Computed values

bare W(110) versus methylated amorphous SiO2 (a model of SiOCH), with 2.8 Si-CH3 and 1.4 OH per nm², initial uptake of tetrakis(dimethylamido)hafnium after the inhibitor acetylacetone (enol) (100 Pa; a full layer wherever it stays), precursor at 10 Pa by transition-state theory on optB88-vdW//r2SCAN+rVV10 (no better than guessing on published processes) (remark: r2SCAN+rVV10 missed its lab check on sticking probabilities; first steps on ideal surfaces, not a film's selectivity; one patch of a glass that a learned potential made; the slab may have a lower form; this approach missed its lab check on selectivity; uptake on SiOCH may be too high; uptake on W(110) may be too high) -> log10 of the relative uptake rate on W(110) versus SiOCH at 150 °C -20.7, log10 of the relative uptake rate on W(110) versus SiOCH at 250 °C -18.8, log10 of the relative uptake rate on W(110) versus SiOCH at 350 °C -17.4